| compound | space group | case | functional | remark | result |
|---|---|---|---|---|---|
| hydroxylated β-Ga2O3(010) surface (5.8 terminal OH nm⁻², 5.8 bridging OH nm⁻²) | - | reaction OH* + tBuOH → OtBu* + H2O (surface group's replacement), 1.37 nm² slab cell | r2SCAN+rVV10 | - | d(H–O) at the TS (bond formed) 1.11 angstrom; d(Ga–O) at the TS (bond formed) 1.95 angstrom; d(O–H) at the TS (bond cleaved) 1.31 angstrom; d(Ga–O) at the TS (bond cleaved) 2.23 angstrom; lower bound on ν_imag at the transition state 282 cm⁻¹ |
| MoO* dissociation to Mo* + O* on Si-precovered (14.8 nm⁻²) Si-terminated Mo3Si(110) | - | simulation cell of 1.35 nm² in the surface plane | rev-vdW-DF2 | this method missed its lab check on clean surfaces' barriers; the surface itself rearranges; the layer has a lower arrangement that the search missed; the barrier may be too high, as the path starts above the reactants' lowest state; the saddle has no imaginary mode on a rigid slab; a lower path, on which other bonds change too, may exist | reverse activation barrier from the separately adsorbed products 1.34 eV |
| zinc blende AlN with C on 4.17% of the anion sites and O on 4.17% of the anion sites | - | Al48C2N44O2 supercell, zero stress | LDA | not checked against measurements | a-axis lattice constant 4.351 angstrom |
| hafnium carbide (HfC) | Fm-3m | Ru diffusion via vacancies, C sublattice, paired with V_C, rich limits at the elemental references or the onset of spontaneous vacancy formation, other compounds not considered | PBEsol on r2SCAN geometries | the same calculation in r2SCAN missed its lab check; diffusion in real samples may be far faster | Q with thermal equilibrium vacancies (Hf-rich limit) 2.01 eV; Q with thermal equilibrium vacancies (C-rich limit) 3.22 eV |